formula; system; theory; remark; quadrupole coupling C_Q of ¹⁷O [MHz]
a-InGaZnO4 at a low density of 4.75 g/cm³; O atom (bonded to 2 In and 1 Ga at 1.85 to 2.17 Å), defect-free, quenched sample 5; HSE06 on r²SCAN geometries; "such values missed their lab check; a learned potential made the glass"; -4.00